compound & symmetry & system & functional & 3D Ca vacancy migration barrier [eV] \\
\hline
rhombohedral calcium zirconium sulfide (CaZrS$_{3}$) & R-3, No. 148 & ion: Ca, by: vacancy, directions: 3 & r2SCAN (on a learned potential's structures, which DFT didn't relax again where its forces were small, with any size correction from that potential's own relaxations) & 1.34 \\